First-principles data

CaSr4Ge3 (I4/mcm) was studied in r2SCAN, where its density of states at the Fermi level equals 0.10 per eV per atom.